Computed values

compound  space group  system  method  remark  mean electron effective mass [electron masses]
GaAl2AsSb2  Imm2  -  DFT-PBEsol  doubtful  0.15
Ag5Cl3I2  Immm  +3% biaxial strain in the (001) plane, other dimensions held  GFN1-xTB (tight binding)  -  0.61
SrHfO₃ (strontium hafnate)  Pm3̄m  under 20 GPa pressure  DFT-PBEsol  -  0.43
AlSe  -  sheet, +0.75% uniaxial strain along a shortest lattice vector  DFT-PBEsol  -  0.33
Al₂PAs  R3m  -  DFT-r2SCAN  -  0.32
Sn₃SiO₈  Pmm2  -  optB86b-vdW  -  0.23
Zn₅S₂Te₃  R3m  -0.75% uniaxial deformation along [11̄00]  DFT-PBEsol  doubtful: the gap is so narrow that the bands may be inverted  0.10
CdSr₂P₂  Ibam  -  DFT-PBE  -  0.90
wolframite-type MgWO4  P2/c  -2% biaxial strain in the (010) plane  DFT-PBEsol  -  1.84
MoW₃SSe₇  P3m1  -1% isotropic strain within the (0001) plane  optB88-vdW  -  0.51
Hf₃SiO₈  C2/m  -  DFT-PBE  -  0.68
GeSi7C8  P3m1  +1% uniaxial strain along [0001]  r2SCAN+rVV10  -  0.35
Sn₂S₃Se  Ima2  -1% isotropic strain within the (001) plane  DFT-PBEsol  -  0.36
GeBi2Sb2Te7  P3m1  -  rVV10  doubtful: the gap is so narrow that the bands may be inverted  0.10
CdPbTe₂  P3m1  under 1.5 GPa pressure  DFT (LDA)  -  0.28
MoBaS₄  I4₁/a  -1% uniaxial deformation along [001]  DFT-PBEsol  doubtful: the result may have an error that comes from the set-up or the analysis  1.49